CoMnWO6 in No. 163 (T = 300 K) was studied in r2SCAN+U, where its κ_L ∥ a (within one 100 nm grain) equals 4.9 W/(m K), its lattice thermal conductivity along the b axis within a single 100 nm grain equals 4.9 W/(m K) and its lattice thermal conductivity κ_L of an individual 100 nm crystallite along the c axis equals 3.3 W/(m K).
Within r²SCAN, Ba2TbNbO6 in I4/m (at 300 K) is found to have a lattice thermal conductivity κ_L of 1.6 W/(m K), a lattice thermal conductivity without isotope scattering of 1.6 W/(m K), a polycrystalline lattice thermal conductivity (100 nm grain size) of 1.5 W/(m K), a lattice thermal diffusivity (D_lat) of 0.69 mm²/s, an isochoric heat capacity per unit volume of 2.29 MJ/(m³ K) and an anharmonic phonon line width in % of frequency (heat-capacity-weighted average) of 6.2.
Ag3BO3 in R-3c was studied in r²SCAN, where its largest phonon frequency in the Brillouin zone equals 1289 cm^-1, its highest LO phonon frequency at Γ equals 1289 cm^-1, its arithmetic mean of the phonon frequencies equals 365 cm^-1, its Debye temperature from the mean phonon frequency equals 701 K, its widest phononic band gap equals 264 cm^-1 and its energy of zero-point lattice vibrations equals 68.0 meV atom⁻¹.
Within r²SCAN, the Cu 2p core level of β1-Cu3Al in No. 225 (reference: copper, in space group 225) is found to have a binding energy relative to the Fermi level of 933.39 eV, a binding energy shift ΔE_B of 0.69 eV, an initial-state contribution to the binding energy shift of 0.58 eV and a final-state contribution to the core-level shift of 0.11 eV.
HfFeIrAl in F-43m (at 600 K) was studied in r²SCAN, where its heat-carrier mean free path (median) equals 53 nm, its thermal-conductivity-weighted median phonon group velocity equals 2.8 km s⁻¹ and its median relaxation time τ of the heat carriers equals 17 ps.
Conduction-band electrons in Cd5TeS4 in No. 160 was studied in HSE06 + spin-orbit coupling, where its S at carrier concentration 1e+18 cm⁻³ and T = 300 K equals -252 μV K⁻¹, its S at carrier concentration 1e+19 cm⁻³ and T = 300 K equals -95 μV K⁻¹ and its S at carrier concentration 1e+20 cm⁻³ and T = 300 K equals -26 μV K⁻¹.
Within r2SCAN+U, InCrF6 in R-3 (at 600 K) is found to have a κ_L along a of 2.8 W/(m K), a κ_L along b of 2.8 W/(m K) and a κ_L along c of 3.9 W/(m K).
Experimentally, MgGa2O4 (spinel, Fd-3m) has a static permittivity of 9.3 (maximum value among ceramics). MgGa2O4 in No. 160 was studied in r²SCAN, where its static ε_r equals 10.0.
Within r²SCAN, Sr2SnS4 in No. 40 is found to have a thermal expansion contribution to the band gap temperature coefficient at 300 K of -0.09 meV/K, a thermal-expansion term of the zero-point band-gap renormalisation of -8 meV and a band gap shift at 300 K due to zero-point and thermal lattice expansion of -29 meV.
MgPdPt4Sb in No. 123 was studied in PBEsol + spin-orbit coupling, where its ω_p equals 4.2 eV, its v_F,rms equals 0.54 ×10⁶ m/s, its spin-summed density of states at the Fermi energy equals 0.38 per eV per atom, its dimensionless electron–phonon coupling (EPC) strength λ equals 0.21, its transport electron-phonon coupling constant equals 0.22 and its phonon energy at which the cumulative transport electron-phonon coupling reaches half its total equals 11 meV.
eta-AuSn4 in No. 68 was studied in r²SCAN, where its √⟨u²⟩ per Cartesian component for Au at 298 K equals 0.130 Å and its √⟨u²⟩ per Cartesian component for Sn at 298 K equals 0.134 Å.
Within HSE06 + spin-orbit coupling, holes in Na2PdP2O7 in C2/c (remark: The holes are so heavy that they may hop rather than move in bands, which the calculation assumes) is found to have a S at carrier concentration 1e+18 cm⁻³ and T = 300 K of 761 μV K⁻¹, a S at carrier concentration 1e+19 cm⁻³ and T = 300 K of 562 μV K⁻¹, a S at carrier concentration 1e+20 cm⁻³ and T = 300 K of 363 μV K⁻¹ and a S at carrier concentration 1e+21 cm⁻³ and T = 300 K of 158 μV K⁻¹.
Within HSE, NaSmSe2 in R-3m is found to have a high-frequency dielectric constant ε_∞ of 5.43, an index of refraction of 2.33, a birefringence Δn of 0.275, a R (below E_g) of 0.159 and a high-frequency polarizability α_∞ of 14.9 Å³ per formula unit.
Li2CdGeS4 in Pmn21 was studied in r²SCAN, where its refractive index n_a (E ∥ a) equals 2.181, its n_b equals 2.064 and its index of refraction for c-polarized light equals 2.148.
Al2Te2Se in No. 44 was studied in r2SCAN+rVV10, where its % change in a per 1% change in cell volume equals 0.24, its relative change in lattice constant b (%) for a volume expansion of 1% equals 0.22 and its percentage change in lattice constant c for a volume change of 1% equals 0.55.
Sr6Co5O15 in C2 was studied in r2SCAN+U and HSE06, where its static ε_r equals 21.2.